## Tl$_2$PdSe$_2$ (Pbam, No. 55)
HSE06 hybrid DFT results
calculated minimum direct band gap: 0.85 eV
calculated fundamental gap including spin–orbit effects: 0.11 eV
calculated lowest direct energy gap with spin–orbit effects: 0.77 eV

## Rb$_2$Ni$_3$Se$_4$ (Fmmm, No. 69)
HSE06 hybrid DFT results
calculated minimum direct band gap: 2.08 eV
calculated fundamental gap including spin–orbit effects: 1.74 eV

## Ag2IrCl2F4 (P-1)
HSE06 hybrid DFT results
calculated minimum direct band gap: 1.68 eV

## Dy3InS6 (Pnnm)
HSE06 hybrid DFT results
remark: 4f levels left out
calculated minimum direct band gap: 1.79 eV

## (ClF)(Cl$_2$)$_2$ (Cm, No. 8)
HSE06 hybrid DFT results
calculated minimum direct band gap: 4.05 eV
calculated fundamental gap including spin–orbit effects: 3.89 eV

## monazite-type SrSeO$_4$
GW (G₀W₀@r²SCAN) results
calculated minimum direct band gap: 7.42 eV
renormalisation factor Z at the valence-band maximum: 0.79
quasiparticle residue at the bottom of the conduction band: 0.84
calculated fundamental gap including spin–orbit effects: 7.39 eV
calculated lowest direct energy gap with spin–orbit effects: 7.42 eV

## C$_{11}$H$_{14}$N$_2$O (C2/c, No. 15)
HSE06 hybrid DFT results
calculated minimum direct band gap: 5.13 eV
calculated fundamental gap including spin–orbit effects: 5.12 eV

## Ba$_3$ErSb$_3$ (C2/c, No. 15)
r²SCAN+rVV10 results
remark: 4f levels left out
calculated minimum direct band gap: 0.69 eV
calculated fundamental gap including spin–orbit effects: 0.41 eV
calculated lowest direct energy gap with spin–orbit effects: 0.63 eV

## SrHF (Pnma, No. 62)
HSE06 hybrid DFT results
calculated minimum direct band gap: 5.09 eV
calculated fundamental gap including spin–orbit effects: 4.90 eV

## C$_{12}$H$_{14}$Br$_2$CdN$_2$ (P2$_1$/c, No. 14)
r²SCAN+rVV10 results
calculated minimum direct band gap: 3.68 eV

## KThP$_3$O$_{10}$ (P2$_1$2$_1$2$_1$, No. 19)
HSE06 hybrid DFT results
calculated minimum direct band gap: 7.23 eV
calculated fundamental gap including spin–orbit effects: 7.23 eV
calculated lowest direct energy gap with spin–orbit effects: 7.23 eV

## cubic Ca₃AsBr₃ (Pm3̄m)
HSE06 hybrid DFT results
calculated minimum direct band gap: 2.49 eV
calculated fundamental gap including spin–orbit effects: 2.42 eV

## Y$_4$Zr$_3$O$_{12}$ (P$\bar{1}$, No. 2)
HSE06 hybrid DFT results
calculated minimum direct band gap: 5.96 eV
calculated fundamental gap including spin–orbit effects: 5.83 eV

## RbPuF$_4$ (Pnma, No. 62)
r2SCAN meta-GGA results
calculated minimum direct band gap: 0.78 eV
calculated fundamental gap including spin–orbit effects: 0.71 eV

## CsInCl2F2 (P4/mmm)
HSE06 hybrid DFT results
calculated minimum direct band gap: 5.08 eV
calculated fundamental gap including spin–orbit effects: 5.02 eV

## C6H3O2NCl2 (P-1)
HSE06 hybrid DFT results
calculated minimum direct band gap: 3.32 eV
calculated fundamental gap including spin–orbit effects: 3.27 eV

## ErYCu$_2$O$_2$S$_2$ (P4mm, No. 99)
r2SCAN meta-GGA results
remark: 4f levels left out
calculated minimum direct band gap: 1.90 eV

## ordered Mg$_{0.5}$Zn$_{0.5}$MoN$_2$ (P$\bar{3}$m1, No. 164)
HSE06 hybrid DFT results
calculated minimum direct band gap: 2.60 eV
calculated fundamental gap including spin–orbit effects: 1.39 eV

## Ba$_3$Tm$_2$O$_5$Cl$_2$ (I4/mmm, No. 139)
HSE06 hybrid DFT results
remark: 4f levels left out
calculated minimum direct band gap: 5.27 eV

## BaPdNp$_2$S$_4$ (Cmcm, No. 63)
HSE06 hybrid DFT results
calculated minimum direct band gap: 0.98 eV

## karrooite (MgTi$_2$O$_5$) (Cmcm, No. 63)
HSE06 hybrid DFT results
calculated minimum direct band gap: 4.54 eV
calculated fundamental gap including spin–orbit effects: 4.48 eV
lab value: band gap 3.4 eV (pseudobrookite)

## K$_3$Np(PO$_4$)$_2$ (P2$_1$/m, No. 11)
HSE06 hybrid DFT results
calculated minimum direct band gap: 3.95 eV

## CsZnAcF$_6$ (Imma, No. 74)
HSE06 hybrid DFT results
calculated minimum direct band gap: 7.01 eV
calculated fundamental gap including spin–orbit effects: 6.99 eV
calculated lowest direct energy gap with spin–orbit effects: 7.01 eV

## CsCrSe3 (P-1)
HSE06 hybrid DFT results
calculated minimum direct band gap: 0.88 eV